DFT results

Crystal & Symmetry & System & Method & Result \\
\hline
SnNbY(100) & P4/nmm & 4.2 Å thick film & PBEsol+DMFT & maximum long-time d-shell magnetic moment in the paramagnetic phase 0.342 Bohr magnetons; maximum short-time (τ = 0) d-shell moment 1.811 Bohr magnetons; mass enhancement m*/m 1.133 \\
ScTiIr & P31m & - & PBEsol+DMFT & maximum long-time d-shell magnetic moment in the paramagnetic phase 0.205 Bohr magnetons; maximum short-time (τ = 0) d-shell moment 1.621 Bohr magnetons \\
ordered Mo$_{0.75}$W$_{0.25}$ & Fm$\bar{3}$m & - & PBEsol+DMFT & maximum long-time d-shell magnetic moment in the paramagnetic phase 0.091 Bohr magnetons; maximum short-time (τ = 0) d-shell moment 1.746 Bohr magnetons; mass enhancement m*/m 1.076 \\
ordered Hf$_2$Ir$_2$CoNiAl$_{0.5}$Ga$_{1.5}$ & Fmm2 & - & PBEsol+DMFT & maximum long-time d-shell magnetic moment in the paramagnetic phase 0.755 Bohr magnetons; maximum short-time (τ = 0) d-shell moment 1.555 Bohr magnetons; mass enhancement m*/m 1.902 \\
CoLaSrH$_6$ & F$\bar{4}$3m & neutral Co-site vacancy, supercell of 36 atoms & PBEsol+DMFT & maximum long-time d-shell magnetic moment in the paramagnetic phase 0.492 Bohr magnetons; maximum short-time (τ = 0) d-shell moment 1.331 Bohr magnetons \\
RuO$_2$(100) & C2/m & 6.9 Å thick film & PBEsol+DMFT & maximum long-time d-shell magnetic moment in the paramagnetic phase 0.629 Bohr magnetons; maximum short-time (τ = 0) d-shell moment 1.745 Bohr magnetons; mass enhancement m*/m 1.566 \\
CuRuO$_4$ & Pnc2 & Ti substituting for Ru, 1-in-4 replacement & PBEsol+DMFT & maximum long-time d-shell magnetic moment in the paramagnetic phase 0.469 Bohr magnetons; maximum short-time (τ = 0) d-shell moment 1.806 Bohr magnetons \\
Ni$_2$PtFe$_9$ & P4/mmm & Al substituting for Fe (next to 8 Fe), 1-in-18 replacement & PBEsol+DMFT & maximum long-time d-shell magnetic moment in the paramagnetic phase 1.914 Bohr magnetons; maximum short-time (τ = 0) d-shell moment 2.441 Bohr magnetons \\